Simulation summary

With transition-state theory on HSE06-D3(BJ)//r²SCAN+rVV10, we obtain for H2 adsorbed on a full inhibitor layer of (dimethylamino)trimethylsilane (bound by SiMe3(NMe2) + H* → SiC3H9* + C2H7N; 2.5 per nm²) on a-HfO2 with an OH site density of 6.7 sites/nm² (1.19 nm² of surface per supercell) (remark: r2SCAN+rVV10 missed its lab check on layers' densities and losses; one patch of a glass that a learned potential made) an Arrhenius desorption activation energy of the intact molecule at 250 °C of 0.06 eV, a log10 of the molecular desorption rate constant in s⁻¹ at 150 °C of 12.6, a log10 of the molecular desorption rate constant in s⁻¹ at 250 °C of 12.7, a log10 of the molecular desorption rate constant in s⁻¹ at 350 °C of 12.8 and a log10 of the molecular desorption rate constant in s⁻¹ at 450 °C of 12.9.
With r²SCAN+rVV10, we obtain for substitutional iridium on the boron site (IrB) in hexagonal BN (remark: this charge state isn't settled) a Bader charge on Ir for defect charge state q = -2 of 0.44 e.
Calculations on near-interface Sn_In plus H in an a-Al2O3/a-In3GaZn2O8 stack (0.0 Å deep in a-Al2O3, measured from interface 1) with HSE (remark: one site in one model) yield a total spin magnetisation in charge state 0 of 0.00 μ_B.
Calculations on the reaction O(surface) + F2(g) → 2 F(surface) + 1/2 O2(g) on F-substituted rutile TiO2(110) (initially bare, 7.8 O/nm² replaced, 2 F per O) (periodic surface cell, 1.15 nm² in area) with rev-vdW-DF2//r²SCAN+rVV10 (remark: not checked against measurements; a rebuilt layer, which a real surface needn't reach; sensitive to the slab's thickness) yield an average reaction energy from zero to this coverage of -4.21 eV.
With r²SCAN+rVV10, we obtain for the reaction Zn(PMe3)* + PMe3(g) → Zn(PMe3)2* at a top Zn atom (originally bonded to 4 Cl) on (100) face of ZnCl2 in the δ phase (periodic surface cell, 1.82 nm² in area) (remark: not checked against measurements; a state may be metastable) a ligand-uptake reaction energy of -0.75 eV.
Calculations on the gas-phase dissociation GeCl3(StBu)⁺ → GeCl3 + StBu⁺ (rearranged) with ωB97M-V//ωB97X-D3(BJ) (remark: not checked against measurements) yield a dissociation energy D_0 of 0.27 eV.
With GGA-PBEsol, we obtain for the band of the Si-H stretch of SiH bonded to Cl and two O (one mode per cell) at the reacting site after the step O-SiHCl2* + H2O → O-SiHCl(OH)* + HCl (earlier: SiHCl3 binds at O-H and loses Cl as HCl) on a-SiO2 terminated by OH at an areal density of 4.1 nm⁻² (computational cell 1.5 nm² in area) (remark: such values missed their lab check in r2SCAN+rVV10; one small patch, and a learned potential made the glass; the product may have lower forms) a harmonic frequency of 2240 cm^-1.
Calculations on the gas-phase reaction MoCp2 + SiH3OH → MoH(OSiH3)Cp2 (second reactant: a molecular model of a lone silanol, in its smallest model; surface modeled: silica) with r²SCAN-D4//ωB97X-D3(BJ) (remark: not checked against measurements) yield an enthalpic barrier at 298 K from infinitely separated reactants along the triplet reaction path of 74.8 kJ mol⁻¹.
Calculations on the cleavage of the Sn–O bond by HF in water for the Sn(OH)3-OSn(OH)3 cluster model of SnO2 (1 further explicit water, etchant at 1 mol/L, a path on which the metal first binds the new group) with r²SCAN-D4/SMD//B3LYP-D4 (remark: this method missed its lab check; includes the metal's uptake of water; the metal may hold too few waters; forms with a further bridge, which can be much lower, were left out) yield a Gibbs free energy of association of the separated reactants into the reactant complex at 25 °C of -14.5 kJ mol⁻¹, a first transition-state free energy with respect to infinitely separated reactants (tin–fluorine bond formation and hydrogen transfer, 25 °C) of -9.0 kJ mol⁻¹, a Gibbs energy with respect to the infinitely separated reactants of the intermediate with the bond intact and a new group other than water coordinated to the metal at 25 °C of -69.6 kJ mol⁻¹, a Gibbs energy at 25 °C of the second transition state, where the tin–oxygen bond breaks, referenced to infinitely separated reactants of -15.3 kJ mol⁻¹ and a ΔG of the product complex vs. separated reactants (25 °C) of -16.9 kJ mol⁻¹.
With LC-ωPBE-D3(BJ)/SMD//B3LYP-D4, we obtain for the aqueous cleavage of the Si-O bond of Si(OSiH3)2F-OSiH3 (a cluster model of SiO2) by HF2⁻ with NH4⁺ (3 further explicit waters, etchant at 1 mol/L, its parts already together, associative path) (remark: this method missed its lab check) a Gibbs free energy of association of the separated reactants into the reactant complex at 25 °C of 35.6 kJ mol⁻¹, a G(TS1) − G(separated reactants) for Si–F formation at 25 °C of 48.9 kJ mol⁻¹, a G(adduct intermediate) − G(separated reactants) at 25 °C of 15.5 kJ mol⁻¹, a G_rel of transition state 2 (H transfer and Si–O bond rupture, 25 °C, zero at the isolated reactants) of 58.7 kJ mol⁻¹ and a ΔG of the product complex vs. separated reactants (25 °C) of 12.7 kJ mol⁻¹.
With transition-state theory on HSE06-D3(BJ)//r²SCAN+rVV10, we obtain for the reaction MoCp2H2 → MoH(C5H5)2* + H* (MoCp2H2 = bis(cyclopentadienyl)dihydridomolybdenum) on Cu2O(100) with 5.6 bridging OH per nm² (a model of copper's native oxide) (1.43 nm² cell, gas at 10 Pa) (remark: r2SCAN+rVV10 missed its lab check on sticking probabilities; a lower path may exist) an Arrhenius activation energy for reaction from the adsorbed state (250 °C) of 2.11 eV, a log10 of the rate constant from the adsorbed state in s⁻¹ at 250 °C of -8.0, a log10(k_−1/s⁻¹) for the reverse step at 250 °C of -3.4 and a log10(forward TOF / s⁻¹) at 250 °C, without the back reaction of -10.6.
Calculations on Al migration by the vacancy mechanism in CoSi2 (Fm-3m) (on Si's site, paired with a vacancy of Si) with PBEsol on r²SCAN geometries (remark: the same calculation in r2SCAN missed its lab check; a structure wasn't relaxed in its final electronic state; a saddle isn't fully relaxed; an upper bound) yield a diffusion activation energy at constant vacancy concentration of 1.65 eV.